| Formula | Symmetry | Case | Functional | Result | experiment |
|---|---|---|---|---|---|
| BaLa3S4 | P63/mmc | - | r2SCAN+rVV10 | average volume per atom 26.7 A^3/atom | - |
| Co8(IO3)(SO4)7F | Cm | - | r2SCAN+U | calculated density 3.96 g/cc | - |
| BaPbO3 (barium metaplumbate) | R-3c | - | r²SCAN | enthalpy of formation -1.92 eV atom⁻¹ | - |
| scheelite-type PuGeO4 | - | - | r2SCAN+U | computed E_g (direct) 2.00 eV; computed electronic band gap E_g with SOC included 1.99 eV | - |
| (11-3)-oriented Sc5Tl3O12 surface | P1 | - | r²SCAN | surface formation energy 0.92 J/m2 | - |
| Ta3HfIn3Ba5O18 | C2/m | neutral In vacancy | r2SCANh | M_tot(with vacancy) − M_tot(pristine) 1 μ_B | - |
| Os2ThB2 | Fddd | - | r²SCAN | average volume per atom 15.2 A^3/atom | - |
| (012)-oriented Mo3N5 surface | Cmcm | - | r2SCAN+rVV10 | workfunction 4.80 eV | - |
| KTaO3 (potassium tantalate) | Pm-3m | - | r2SCAN for the defects, against the other code's G0W0 band edges | p-type Fermi-level pinning energy relative to the G₀W₀ valence band maximum 1.13 eV; n-type pinning energy below the G0W0 conduction band minimum -1.12 eV | - |
| ScCsSe2 | R-3m | - | r2SCAN+rVV10 | modulus of rigidity 27 GPa; Young's modulus of elasticity 68 GPa | - |
| PtIrCsSiAs | C2221 | - | r²SCAN | magnetic moment 0.00 μ_B/atom | - |
| NbOs | P4/mmm | - | r²SCAN | modulus of rigidity 82 GPa; Young's modulus of elasticity 224 GPa | - |
| Hf2Se (dihafnium selenide) | P63/mmc | - | r²SCAN | enthalpy of formation -0.93 eV atom⁻¹ | - |
| (10-10)-oriented Pd2RhCa3Li3 surface | P-62m | terminated at a different atomic plane | r2SCAN+rVV10 | surface formation energy 0.90 J/m2 | - |
| LaSiBO5 stillwellite | P31 | neutral O vacancy, O-rich growth conditions | r²SCAN | defect formation enthalpy ΔH_f 5.91 eV | - |
| PdSi9 | P-3m1 | - | r²SCAN | average volume per atom 19.3 A^3/atom | - |
| Ti2MnO6 | C2/m | - | r2SCAN+U | enthalpy of formation -2.78 eV atom⁻¹ | - |
| MgGeS3O12 | R3c | - | r²SCAN | calculated density 2.95 g/cc; E_hull (compound itself excluded from the hull) -4 meV atom⁻¹; atomization energy per atom 4.52 eV atom⁻¹ | - |
| BaLiN | P42/mmc | neutral N vacancy | r²SCAN | M_tot(with vacancy) − M_tot(pristine) 0.00 μ_B | - |
| Heusler SnMnCo2 | - | - | r²SCAN | magnetic moment 1.30 μ_B/atom | saturation moment per atom 1.27 μB |
| Hf2GeSiO8 | I-4m2 | - | DD-r2SCANH with spin-orbit coupling | excess of the smallest direct bandgap over the fundamental bandgap at the DD-r2SCANH level 0.00 eV | - |
| SiO2 | P6/mmm | - | r²SCAN | magnetic moment 0.00 μ_B/atom | - |
| Au4Ta3 | I4/mmm | - | GGA-PBEsol | magnetic moment 0.00 μ_B/atom | - |
| Mo2Te3Se | P3m1 | - | r2SCAN+rVV10 | modulus of rigidity 31 GPa; Young's modulus of elasticity 75 GPa | - |